First-principles data

CaZrP(100) surface in No. 129, 10.2 Å thick film / mBEEF / density of states within about 0.2 eV of the Fermi level 0.556 states/eV per atom
MnCuGa in No. 187 / HSE06 hybrid DFT / density of states within about 0.2 eV of the Fermi level 0.342 states/eV per atom / spin polarisation near the Fermi level -53.17 % / largest spin moment on one atom 4.047 μB
UAu2Al2 in Cmme, (110) surface, 8.5 Å film / rVV10 (remark: not the ground state) / density of states within about 0.2 eV of the Fermi level 1.172 states/eV per atom / spin polarisation near the Fermi level 45.50 %
Fe2Pd3Ni, (100) film, about 12 Å thick ({112} on the underlying tetragonal axes), with Ru for the outermost Fe / BLYP / density of states within about 0.2 eV of the Fermi level 1.016 states/eV per atom / spin polarisation near the Fermi level -56.28 % / largest spin moment on one atom 3.039 μB
Ru2Ni2Cu3 in R3m, (11-20) surface, 5.1 Å film / HISS (remark: doubtful: the cells may be in different spin or electronic states, so their differences needn't come from the stated change) / density of states within about 0.2 eV of the Fermi level 0.396 states/eV per atom
MnIr5, (010) film, about 11 Å thick / r2SCAN meta-GGA / density of states within about 0.2 eV of the Fermi level 1.089 states/eV per atom / spin polarisation near the Fermi level 21.51 % / largest spin moment on one atom 3.364 μB
Au3Sb2 in Ibam, (010) surface, 11.3 Å film / DFT-LDA / density of states within about 0.2 eV of the Fermi level 0.475 states/eV per atom
ScPt₂Zn(100) surface in No. 119, 7.6 Å thick film / SCAN+rVV10 / density of states within about 0.2 eV of the Fermi level 0.501 states/eV per atom
Ti₆In₂O(101̄0) surface in No. 164, 10.2 Å thick film / DFT-LDA / density of states within about 0.2 eV of the Fermi level 1.356 states/eV per atom
La5PtZn4 in P4/mmm, (110) surface, 10.4 Å film / r2SCAN meta-GGA / density of states within about 0.2 eV of the Fermi level 0.798 states/eV per atom
TiVMoPt in F-43m / DFT (PBEsol) / density of states within about 0.2 eV of the Fermi level 1.098 states/eV per atom / mean Fermi velocity 2.520 10⁵ m/s / shear modulus (Hill average) 93.06 GPa / Young's modulus (Hill average) 246.2 GPa / elastic constant C11 361.9 GPa / elastic constant C12 165.7 GPa
Ti₂SnN, thin (112̄0)-oriented layer, ~8 Å thick, indexed on the ordered crystal's axes / SOGGA / density of states within about 0.2 eV of the Fermi level 0.646 states/eV per atom
Ti₂WSi₂, thin (101)-oriented layer, ~11 Å thick, indexed on the ordered crystal's axes / DFT (PBEsol) / density of states within about 0.2 eV of the Fermi level 0.563 states/eV per atom
Ta₂V₂C₃(001) surface in No. 12, 5.0 Å thick film / r2SCAN meta-GGA / density of states within about 0.2 eV of the Fermi level 0.497 states/eV per atom
ZrTiMo₂C₄ in No. 12 / v2-sregTM / density of states within about 0.2 eV of the Fermi level 0.329 states/eV per atom
VCrMnGe(110) surface in No. 216, 6.1 Å thick film / r2SCAN meta-GGA (remark: doubtful) / density of states within about 0.2 eV of the Fermi level 0.561 states/eV per atom / spin polarisation near the Fermi level -39.19 % / largest spin moment on one atom 3.251 μB